Calculated properties

Task: estimate the DFT-LDA result for perovskite-phase SrTiO$_3$ with Na occupying 1 of the Sr sites and Nb occupying 1 of the Ti sites in 8 formula units (stress-free SQS, one configuration, sp. gr. Cm, pseudocubic c ≥ b ≥ a) (remark: the same calculation in r2SCAN+rVV10 missed its lab check; the cell is polar, so this may be a frozen ferroelectric's response; omits the quantum motion that keeps real SrTiO3 non-polar).
Answer: soft-mode frequency ω$_s$ in the a direction 80 cm^-1, soft-mode frequency (E ∥ b) 27 cm^-1, soft-mode frequency ω$_s$ in the c direction 27 cm^-1, relative weight of the soft mode in the phonon part of the permittivity (E ∥ a) 0.15, relative contribution of the soft mode to the lattice dielectric constant along b 0.14 and c-axis soft-mode contribution normalized to the c-axis ionic dielectric constant 0.14

Task: estimate the LC-ωPBE-D3(BJ)/SMD//B3LYP-D4 result for aqueous-phase oxidation of GeH$_3$-H at the Ge-H bond by the ClO⁻ anion (single-step oxidation in 1 M etchant, 3 extra water molecules treated explicitly) (remark: this method missed its lab check).
Answer: ΔG$_{RC}$ relative to isolated reactants (T = 25 °C) 27.5 kJ mol⁻¹, Gibbs energy of the transition state relative to the separated reactants (Ge-O forms, H-O forms, Ge-H breaks and O-Cl breaks, 25 °C) 160.7 kJ/mol and relative free energy of the product complex (PC) at 25 °C, with the sum of the isolated reactants set to zero -316.5 kJ mol⁻¹

Task: estimate the r2SCAN meta-GGA result for a Zn atom (bonded to 5 O; to 4 O without the defect; 2.50 Å from the defect) at two interstitial H from a split H2 (charge 0; as one H on metal and a hydroxyl; the metals nearest to either H are In at 1.7 Å, Zn at 2.5 Å, Ga at 2.6 Å, In at 2.6 Å and Ga at 3.0 Å) in a-InGaZnO (In:Ga:Zn = 2:1:1) (remark: such values missed their lab check; a learned potential made the glass; the structure isn't a minimum in HSE06; the sign means little, as η is near 1).
Answer: ⁶⁷Zn quadrupole coupling C_Q (eQV_zz/h) -13.2 MHz and electric field gradient asymmetry parameter 0.91

Q: What does rev-vdW-DF2 give for CO on aluminum-terminated D0₂₃-structured ZrAl$_3$(110)?
A: The shortest adsorbate-to-substrate C–Zr bond distance is 2.21 Å and the d(C–O) in the adsorbate is 1.18 Å.

Q: What does PBEsol + Kubo-Greenwood give for a random distribution of interstitial nitrogen in hexagonal Co [P6$_3$/mmc, hexagonal] (c = 12.0/100 per lattice site, FM starting guess, static ions, averaged over current directions, 1/ρ = 1/ρ_↑ + 1/ρ_↓) (remark: not checked against measurements; spin mixing could raise it; functionals differ widely on it)?
A: The residual resistivity ρ$_0$ is 76.4 μΩ cm and the ρ$_{res}$/c (c = defect concentration) is 6.4 μΩ cm per % of sites.

Q: What does ωB97M-V//ωB97X-D3(BJ) give for the gas-phase insertion Ti(CH3)2Cp2 + SiF2 → Ti(SiF2CH3)(CH3)Cp2 (remark: this method missed its lab check on activation energies)?
A: The enthalpy of the singlet transition state relative to the separated reactants at 298 K is 13.6 kJ mol⁻¹.

Task: estimate the r2SCAN meta-GGA result for interstitial B in Ni2Al3 [P-3m1] (another low site, B next to 3 Ni and 4 Al, host Al displaced off the lattice sites, 1.22 Å from the nearest ideal Al site) (remark: rough, from a coarse k-mesh).
Answer: V$_{rel}$ 1.6 Å³

Task: estimate the r2SCAN ΔSCF on HSE06 geometries result for an As atom (bonded to 2 Ga at 2.48 to 2.54 Å and 1 As at 2.48 Å; 0.0 Å from the defect's centre; 1.2 Å into the GaAs from the interface) at an As dangling bond (backed by two Ga and one As) (charge -1; 1.2 Å into the GaAs from the interface) in a stack of Al$_2$O$_3$/As-terminated GaAs(001) (remark: atoms' shifts narrowly missed their lab check; one small model of the interface).
Answer: As 3d core-level shift relative to the mean binding energy inside defect-free GaAs -0.07 eV

Task: estimate the r2SCAN meta-GGA result for Co on Hf's site in HfSiO4 [I41/amd] (net spin 4 μB at charge -1 and 3 μB at charge -2) (remark: a real capture probably passes through an excited state; such barriers missed their lab check, and real ones can be far lower).
Answer: non-radiative hole-capture barrier by Marcus theory, starting from charge state -2 0.50 eV

Task: estimate the rev-vdW-DF2//r2SCAN+rVV10 result for the reaction AlMe2* → AlMe* + Me* (further dissociation; following AlMe3 → AlMe2* + Me*; the grafted Al is bonded to two O of the surface) on bare monoclinic HfO$_2$(-111) (1.31 nm² surface cell) (remark: not checked against measurements).
Answer: activation energy E$_a$ 0.85 eV and reverse activation barrier E$_a$,r 0.01 eV

Task: estimate the ωB97M-V/SMD//B3LYP-D4 with 12 explicit outer waters and a learned potential's vibrations result for the aqueous conversion of [Fe(C4H4O6)(OH)(H2O)4]⁻ (octahedral, quintet, ligand bound by 1 carboxyl O, protonated at alcohol O ×2) to [Fe(C4H4O6)(OH)(H2O)2]⁻ (octahedral, quintet, ligand bound by 2 alcohol OH and 1 carboxyl O, protonated at coordinated alcohol O ×2) (balanced by liquid water; ligand, in any protonation state: L-tartrate) (remark: not checked against measurements; unsure by about 10 kJ/mol).
Answer: standard Gibbs free energy change at 25 °C 9.0 kJ mol⁻¹

Q: What does PBE0-D3(BJ)/SMD//B3LYP-D4 give for the aqueous hydrolysis of the Si-O bond of Si(NH$_2$)$_2$(OH)-OSiH$_3$ (SiON cluster model) assisted by NH$_3$ (plus 3 explicit H2O, etchant conc. 1 M, proceeding associatively) (remark: this method missed its lab check)?
A: The relative free energy of the product complex (PC) at 25 °C, with the sum of the isolated reactants set to zero is 22.3 kJ mol⁻¹.

Task: estimate the harmonic transition-state theory on rev-vdW-DF2 result for the reaction Co(Me-amd)2* → Co(CH3NC(CH2)NCH3)(Me-amd)* + H* on Si-terminated CoSi2(111) precovered with 6.1 Co per nm² (1.49 nm² cell, Me-amd: N,N'-dimethylacetamidinate) (remark: this method missed its lab check on clean surfaces' barriers; the program warned about an electronic state; may be too fast, as any rise to the separated fragments isn't counted).
Answer: lg(k$_{fwd}$/s⁻¹) at 200 °C 6.7, lg(k$_{fwd}$/s⁻¹) at 300 °C 7.6, lg(k$_{fwd}$/s⁻¹) at 400 °C 8.3 and log10 of the reactive sticking coefficient at 300 °C 0.0

Task: estimate the r2SCAN+rVV10 result for the reaction Si-N + HCl → Si-Cl + H-N of one molecule with one Si-N bond in silicon-rich a-SiN:H ([H] = 13 at.%, cell composition Si$_{52}$N$_{56}$H$_{16}$) (at one 1.78 Å bond picked for a low transition state, with the attacked Si bonded to 3 N and 1 Si, and the leaving N to 3 Si at angles of 103° and 113° to the bond, at the transition state) (remark: the glass is a bond-switching model; the attacked bond doesn't fully break).
Answer: atoms-in-molecules (AIM) charge on the Si undergoing attack 2.67 e, net Bader charge on the departing N -2.18 e, Bader charge on the Cl atom of the molecule -0.61 e and transferred-H Bader charge 0.44 e

Q: What does r2SCAN meta-GGA give for C on Si's site next to interstitial Cr in diamond cubic Si [Fd-3m] (net spin 5 μB at charge +1 and 4 μB at charge 0, in a metastable form at charge +1) (remark: the pair isn't bound at some charges)?
A: The mass-weighted structural difference ΔQ = (Σ m$_i$ ΔR_i²)^½ between charge states +1 and 0 is 5.51 amu^½ Å and the largest single-atom relaxation between charge states +1 and 0 is 0.52 Å.

Q: What does DFT (PBEsol) give for the band of the Hf-O stretch of O bonded to Hf and Si (mixed with the Si-O stretch of O bonded to Hf and Si; one mode per cell) at the reacting site after the step Hf-O-H* + SiH3(NiPr2) → Hf-O-SiH3* + HNiPr2 (earlier: HfCl4 binds at O-H and loses Cl as HCl, then H2O replaces the grafted group's Cl with OH, releasing HCl (three times)) on (101)-oriented alpha-cristobalite SiO$_2$ with 4.9 Q3 Si-OH surface sites per nm² (1.6 nm² supercell) (remark: not checked against measurements; the product may have lower forms; less sure, as it couples to atoms that were held)?
A: The infrared intensity I$_⊥$ (per cell, field perpendicular to the surface plane) is 60 km/mol.

Task: estimate the ωB97M-V/SMD//B3LYP-D4 result for the first transition state in the aqueous cleavage of the W-N bond of WO2(OH)-NHWO2OH (a cluster model of the oxidised surface of a nitride of W) by HF with H3O⁺ (3 further explicit waters, etchant at 1 mol/L, its parts already together, a path on which the metal first binds the new group; at this point: W-F forms and H transfer).
Answer: Wiberg bond index of the W–N bond to the leaving group 0.48, partial charge on the central W from IAO population analysis 2.04 e, IAO charge on the leaving N -0.94 e and W-F Wiberg bond order (forming bond) 0.19

Q: What does DD-PBE0 on HSE06 geometries give for the (Y$_{Zr}$–La$_{Zr}$) defect complex in m-O$_2$Zr (charge -1, spin 1/2, about C1 symmetry, nucleus: O with 1 Zr at 2.08 Å, 1 O at 2.14 Å, 1 Y at 2.17 Å and 1 La at 2.31 Å, with the most spin) (remark: this charge is never the stable one)?
A: The isotropic part of the ¹⁷O hyperfine tensor is -49.9 MHz, the electron–nuclear dipolar coupling constant T for ¹⁷O (A∥ = A$_{iso}$ + 2T) is -86.2 MHz, the ¹⁷O NQCC is -9.31 MHz and the spin density integrated over the atom's Voronoi cell is 0.528 electrons.

Task: estimate the rev-vdW-DF2 result for the reaction Hf(CH3OH)(MeCp)2(NH2)* → Hf(MeCp)2(NH2)* + CH3OH* on Hf/N-terminated HfN(100) (remark: this method missed its lab check).
Answer: forward barrier E$_a$,fwd, referenced to the adsorbed reactant 0.55 eV

Task: estimate the PW6B95-D3(BJ)//ωB97X-D3(BJ) result for the gas-phase protolysis Mo((CH3)3CN)2(N(CH3)2)2 + CH3CH(CH3)OH → Mo(CH3CH(CH3)O)((CH3)3CN)2(N(CH3)2) + HN(CH3)2 (remark: the same calculation in ωB97M-V missed its lab check on transition metals' reaction enthalpies).
Answer: Δ$_r$H(298 K) -35.7 kJ mol⁻¹

Q: What does HSE06 on r2SCAN geometries give for substitutionally Ta-doped Zn$_2$SnO$_4$ (P$_{4122}$) (12.5% of Zn sites, 3.1×10²¹ cm⁻³) (periodically repeated neutral dopants, site with 6 O neighbors and point symmetry 1, r2SCAN lattice constants of the pristine host, no SOC) (remark: not checked against measurements)?
A: The calculated band center of the lowest spin-majority impurity band in the band gap, measured from the valence band maximum is 0.19 eV, the calculated E$_{min}$(IB, majority spin) − E$_{VBM}$ for the lowest in-gap impurity band is 0.06 eV, the calculated upper band edge of the lowest majority-channel dopant band within the bandgap, referenced to the VBM is 0.29 eV, the occupation of the lowest in-gap majority-spin impurity band is 100 %, the PDOS weight on Ta of the lowest majority-spin in-gap impurity state is 1 % and the percentage of the lowest majority-spin in-gap impurity band on the neighbors of Ta is 14 %.

Q: What does optB88-vdW//rev-vdW-DF2 give for the reaction Al(CH3)F* → AlF* + CH3* on Rh(100) (remark: this method puts whole depositions too far uphill)?
A: The reaction energy relative to isolated adsorbed species, without coadsorbate interactions is -0.65 eV.

Q: What does r2SCAN meta-GGA give for diffusion of H along the fcc Cu Σ5 (210)[001] symmetric tilt GB (remark: this method missed its lab check)?
A: The activation energy for diffusion along [001] (including any defect formation energy) is 0.17 eV, the activation energy for diffusion along [1-20] (including any defect formation energy) is 0.35 eV, the minimum activation energy over directions, referenced to bulk diffusion is -0.19 eV and the segregation-corrected activation energy difference, Q$_{gb}$ + E$_{seg}$ − Q$_{bulk}$ (easiest direction) is -0.46 eV.

Q: What does r2SCAN+rVV10 on r2SCAN geometries give for the recoil ejection of ZnBr from the surface of initially bare amorphous InGaZnO4, then modified (O replaced by 2 Br: 0.9 per nm²) (kick along the outward normal to the group ZnBr as a whole with ligands that it shared with its neighbours, which has 2 Zn-O, 1 Zn-Br and 1 Br-Zn bonds to the surface and whose Zn lies 1.53 Å below the highest atom, 1.16 nm² cell at 0 K) (remark: not checked against measurements; a learned potential made the glass)?
A: The frozen-fragment dissociation energy for loss of neutral ZnBr is 6.91 eV.

Task: estimate the r2SCAN meta-GGA result for an O atom (bonded to 3 In and 1 Zn; 3.03 Å from the defect) at an O vacancy holding two H (charge +2; as one H on metal and a hydroxyl; the missing O was bonded to 3 In; nearest metals In at 1.9 Å, In at 2.3 Å, In at 2.7 Å, Zn at 3.3 Å and Zn at 3.4 Å) in non-crystalline In-Zn oxide of metal composition In:Zn = 1:1 (remark: not checked against measurements; a learned potential made the glass; includes a lasting rearrangement of the glass; without the cell's charged background, about 0.2 eV higher per unit of positive charge; with the core hole its sign may differ).
Answer: initial-state O 1s core-level binding energy shift relative to the O average in the defect-free film 0.15 eV and initial-state ΔBE(O 1s) vs. the same atom without the defect 0.07 eV

Task: estimate the rev-vdW-DF2 result for Si$_2$H$_6$* on Mo$_3$Si(110) (Si-terminated) with 7.4 Br per nm² pre-adsorbed (1.35 nm² surface supercell) (remark: a rough estimate, and no saddle; the path's top lies elsewhere).
Answer: energy cost of forcing the molecule through the layer, with respect to the gas 0.65 eV

Task: estimate the B2GP-PLYP-D3(BJ)//ωB97X-D3(BJ) result for the gas-phase dissociative ionization e⁻ + WCl5(OtBu) → WCl4(OtBu) + Cl⁺ + 2 e⁻ (remark: not checked against measurements).
Answer: reaction threshold energy from thermochemistry at 0 K 15.39 eV

Q: What does r2SCAN+rVV10 give for Y,Ce-codoped t-HfO$_2$ (P42/nmc) with 6.25% Y and 3.12% Ce on the cation sublattice and 1.56% of O sites vacant for charge compensation (cell and ions relaxed to zero stress, single Hf$_{29}$Y$_2$CeO$_{63}$ SQS cell) (remark: not checked against measurements; the tetragonal cell is distorted, and is tetragonal only on average)?
A: The tr(ε$_∞$)/3 is 4.77.

Task: estimate the RPBE on rescaled rev-vdW-DF2 geometries result for W_Ni in NiAl(100) (Al-terminated, site depth 1.4 Å) (remark: the same calculation in rev-vdW-DF2 missed its lab check on pure metals).
Answer: energy of the impurity at this site relative to the same kind of site 4.3 Å deep (negative means more stable here) -0.77 eV

Task: estimate the HSE06 hybrid DFT result for the (W$_{Hf}$–Sr$_{Hf}$) defect complex in HfO$_4$Zr [Pc, monoclinic] (polar orthorhombic phase, Hf and Zr in alternate (001) planes, charge +1, spin 1/2, about C1 symmetry, nucleus: W with 7 O at 1.77 to 2.30 Å, part of the defect, 3.77 Å from the atom with the most spin) (remark: transition-metal guests' couplings missed their lab check; this charge is never the stable one; the PAW potential made test molecules' isotropic parts too large; the isotropic part lacks core polarization; in a test radical the isotropic part was over 25% off the all-electron value).
Answer: ¹⁸³W A-tensor principal component with the smallest absolute value -0.03 MHz, intermediate-magnitude principal value of A(¹⁸³W) -0.13 MHz and largest-magnitude ¹⁸³W HFC principal component -0.14 MHz

Task: estimate the DFT-LDA result for GdScO$_3$ perovskite ((110) layer biaxially strained by 0%, P-1 space group, pseudocubic a axis no longer than b) (remark: not checked against measurements).
Answer: a 3.900 Å, b lattice parameter 3.907 Å, c-axis length 3.904 Å, formula unit volume V$_{fu}$ 59.45 Å³, ⟨B–X–B⟩ angle (B = octahedral cation, X = bridging anion) 141.4 ° and max(abs(α − 90°), abs(β − 90°), abs(γ − 90°)) 1.5 °

Q: What does r2SCAN+rVV10 on rescaled r2SCAN geometries give for He trapped at a vacancy of Ir in IrAl [Pm-3m] (remark: not checked against measurements; the real crystal is probably full of vacancies, unlike this ideal one)?
A: The log₁₀(N$_{vac}$/N$_{host}$) for a trapped He fraction of 0.5 at T = 100 °C is -58.8, the log₁₀(N$_{vac}$/N$_{host}$) for a trapped He fraction of 0.5 at T = 400 °C is -32.4 and the log₁₀(N$_{vac}$/N$_{host}$) for a trapped He fraction of 0.5 at T = 800 °C is -20.2.